[hybrid DFT (HSE06)] wurtzite GaN (P63mc), Li on Ga's site next to Mg on Ga's site, charge -1, spin 1, about Cs symmetry, nucleus: Mg with 4 N at 2.02 to 2.05 Å, part of the defect, 2.04 Å from the atom with the most spin: quadrupole coupling eQVzz/h of ²⁵Mg = 5.67 MHz, field-gradient asymmetry η = 0.73, net spin on the atom (in its Voronoi cell) = 0.005 electrons, net s spin on the atom (in its PAW sphere) = -0.001 electrons, net p spin on the atom (in its PAW sphere) = 0.001 electrons, net d spin on the atom (in its PAW sphere) = 0.002 electrons
[DD-PBE0 on HSE06 geometries] 4H-SiC (P63mc), Mg on Si's site next to P on C's site, 4H polytype, charge 0, spin 1/2, on the quasi-cubic site of C and the quasi-cubic site of Si, about Cs symmetry, nucleus: Mg with 4 C at 2.03 to 2.53 Å and 1 P at 2.34 Å, part of the defect, 2.13 Å from the atom with the most spin: quadrupole coupling eQVzz/h of ²⁵Mg = -16.0 MHz, net spin on the atom (in its Voronoi cell) = 0.048 electrons
[DD-PBE0 on HSE06 geometries] magnesia (Fm-3m, no. 225), Ti atom occupying a Mg lattice site next to a B atom occupying a Mg lattice site (Ti_Mg–B_Mg), charge 0, spin 3/2, about C1 symmetry, nucleus: Mg with 6 O at 2.02 to 2.12 Å and 1 B at 2.53 Å, 4.26 Å from the atom with the most spin (remark: a state with opposed spins is lower; the ground state is unsure): quadrupole coupling eQVzz/h of ²⁵Mg = -3.70 MHz, net spin on the atom (in its Voronoi cell) = 0.006 electrons
[DD-PBE0 on HSE06 geometries] monoclinic hafnia, W atom occupying a Hf lattice site next to a Mg atom occupying a Hf lattice site (W_Hf–Mg_Hf), charge -2, spin 1, about C1 symmetry, nucleus: Mg with 6 O at 2.03 to 2.25 Å, part of the defect, 3.16 Å from the atom with the most spin: quadrupole coupling eQVzz/h of ²⁵Mg = 3.69 MHz, net spin on the atom (in its Voronoi cell) = 0.002 electrons
[PBEsol on HSE06 geometries] h-boron nitride (P6_3/mmc, no. 194), H at an interstitial site next to a Mg atom occupying a B lattice site (H_i–Mg_B), at the measured lattice, charge +1, spin 1/2, about C1 symmetry, nucleus: Mg with 4 N at 1.96 to 2.12 Å and 1 H at 2.12 Å, part of the defect, 2.0 Å from the atom with the most spin: quadrupole coupling eQVzz/h of ²⁵Mg = -10.4 MHz, net spin on the atom (in its Voronoi cell) = 0.004 electrons